According to optB88-vdW, niobium on the tantalum site (site 3 of 3) in trigonal C2 Ta1 V1 (P3) (1 out of 9) has a density of states within about 0.4 eV of the Fermi level of 0.495 states/eV per atom.
At the r2SCAN meta-GGA level, orthorhombic Al3 Nb12 Ti1 (Pmmm) shows a lattice constant a of 5.191 Å, a lattice constant b of 5.212 Å and a lattice constant c of 10.37 Å.
According to HSEsol, the (11-20) surface of Mg2CdZnO4 (P3m1) (5.0 Å film) has an ionization potential of 6.41 eV.
According to DFT (PBEsol), gadolinium on the yttrium site in rhombohedral In1 Pd4 Sc2 Y1 (R-3m) (1 out of 4) has a density of states within about 0.4 eV of the Fermi level of 0.595 states/eV per atom, a spin polarisation near the Fermi level of -0.31 %, a net spin moment of the cell of 7.246 μB and a largest spin moment on one atom of 6.991 μB.